With r2SCAN meta-GGA, we obtain for Nb4AuIn (Cmmm) a principal component of the electric field gradient at the indium site of -14.3 ×10²¹ V/m², an electric field gradient asymmetry η at the indium nucleus of 0.27, a magnitude of e²qQ/h at the In site of 267 MHz and a highest nuclear quadrupole resonance frequency of indium of 44.2 MHz.
With r2SCAN meta-GGA, we obtain for Na2Cd2PoO6 (#12) a principal component of the electric field gradient at the polonium site of 7.24 ×10²¹ V/m² and an electric field gradient asymmetry η at the polonium nucleus of 0.10.
Calculations on Cs3Rh2F9 (#194) with r2SCAN meta-GGA yield a principal component of the electric field gradient at the rhodium site of 0.178 ×10²¹ V/m² and an electric field gradient asymmetry η at the rhodium nucleus of 0.00.
With r2SCAN meta-GGA, we obtain for BaRh (#62) a principal component of the electric field gradient at the barium site of -7.90 ×10²¹ V/m², an electric field gradient asymmetry η at the barium nucleus of 0.10, a magnitude of e²qQ/h at the Ba site of 45.1 MHz, a highest nuclear quadrupole resonance frequency of barium of 22.6 MHz, a principal component of the electric field gradient at the rhodium site of 4.78 ×10²¹ V/m² and an electric field gradient asymmetry η at the rhodium nucleus of 0.14.
With r2SCAN meta-GGA, we obtain for VAl (Cmmm) a principal component of the electric field gradient at the vanadium site of -3.76 ×10²¹ V/m², an electric field gradient asymmetry η at the vanadium nucleus of 0.97, a magnitude of e²qQ/h at the V site of 4.72 MHz, a highest nuclear quadrupole resonance frequency of vanadium of 0.910 MHz, a principal component of the electric field gradient at the aluminum site of -2.51 ×10²¹ V/m² and an electric field gradient asymmetry η at the aluminum nucleus of 0.39.
With r2SCAN meta-GGA, we obtain for YCuSnS3 (#63) a principal component of the electric field gradient at the yttrium site of -0.80 ×10²¹ V/m², an electric field gradient asymmetry η at the yttrium nucleus of 0.67, a principal component of the electric field gradient at the copper site of 1.32 ×10²¹ V/m², an electric field gradient asymmetry η at the copper nucleus of 0.61, a magnitude of e²qQ/h at the Cu site of 7.02 MHz and a highest nuclear quadrupole resonance frequency of copper of 3.72 MHz.
Calculations on C6H21BN3P (Cc) with r2SCAN+rVV10 yield a principal component of the electric field gradient at the boron site of 0.87 ×10²¹ V/m², an electric field gradient asymmetry η at the boron nucleus of 0.08, a magnitude of e²qQ/h at the B site of 0.850 MHz, a highest nuclear quadrupole resonance frequency of boron of 0.425 MHz, a principal component of the electric field gradient at the phosphorus site of -9.22 ×10²¹ V/m² and an electric field gradient asymmetry η at the phosphorus nucleus of 0.11.
With r2SCAN meta-GGA, we obtain for CaYGa2 (P4/mmm) a principal component of the electric field gradient at the gallium site of 0.10 ×10²¹ V/m², an electric field gradient asymmetry η at the gallium nucleus of 0.00, a magnitude of e²qQ/h at the Ga site of 0.423 MHz and a highest nuclear quadrupole resonance frequency of gallium of 0.211 MHz.
With r2SCAN meta-GGA, we obtain for Rb2BaThO4 (#10) a principal component of the electric field gradient at the barium site of 22.8 ×10²¹ V/m², an electric field gradient asymmetry η at the barium nucleus of 0.76, a magnitude of e²qQ/h at the Ba site of 130 MHz, a highest nuclear quadrupole resonance frequency of barium of 71.1 MHz, a principal component of the electric field gradient at the thorium site of 54.1 ×10²¹ V/m² and an electric field gradient asymmetry η at the thorium nucleus of 0.21.
With r2SCAN+rVV10, we obtain for Tl3LaPu2Te6 (#12) a principal component of the electric field gradient at the lanthanum site of 1.98 ×10²¹ V/m², an electric field gradient asymmetry η at the lanthanum nucleus of 0.09, a magnitude of e²qQ/h at the La site of 9.85 MHz and a highest nuclear quadrupole resonance frequency of lanthanum of 2.11 MHz.
Calculations on Zr2Co3Zn (#166) with r2SCAN meta-GGA yield a principal component of the electric field gradient at the zirconium site of -0.93 ×10²¹ V/m², an electric field gradient asymmetry η at the zirconium nucleus of 0.00, a magnitude of e²qQ/h at the Zr site of 3.94 MHz, a highest nuclear quadrupole resonance frequency of zirconium of 1.18 MHz, a principal component of the electric field gradient at the cobalt site of 2.33 ×10²¹ V/m² and an electric field gradient asymmetry η at the cobalt nucleus of 0.17.
With r2SCAN meta-GGA, we obtain for Ba2Au7Ge (#115) a principal component of the electric field gradient at the barium site of 1.93 ×10²¹ V/m², an electric field gradient asymmetry η at the barium nucleus of 0.27, a magnitude of e²qQ/h at the Ba site of 11.0 MHz, a highest nuclear quadrupole resonance frequency of barium of 5.58 MHz, a principal component of the electric field gradient at the germanium site of -4.45 ×10²¹ V/m² and an electric field gradient asymmetry η at the germanium nucleus of 0.00.